Computed values

Compound	Symmetry	Functional	Hyperbolic bandwidth [eV]	avg. Im ε_inter for λ from 800 to 2500 nm
intermetallic Ca4Mg3Al	P4/mmm, #123	DFT (r2SCAN)	0.00	17